DFT results

Calculations on substitutional Zn on the Ru site at the Σ5(310)[001] symmetric tilt grain boundary of CsCl-type RuAl (solute coverage 1.18 atoms/nm²) with r2SCAN (remark: not checked against measurements) yield a minimum E_seg with respect to an equivalent bulk RuAl site (negative if bound) of -0.52 eV.